DFT results

According to B3LYP-D4/C-PCM with 12 explicit outer waters, [Zr(H₂NSO₃)(OH)₃(H₂O)₃](aq) (capped octahedral, singlet, ligand bound by 1 sulfuryl O; ligand, in any protonation state: sulfamate) has a mean bond length from Zr to the ligand's sulfuryl O of 2.254 Å, a mean Zr–O(hydroxido) bond length of 2.060 Å, an average Zr–O distance to the coordinated water molecules of 2.296 Å, a number of H-bonds donated to outer-shell waters of 6 and a number of H-bonds accepted from outer-shell waters of 6.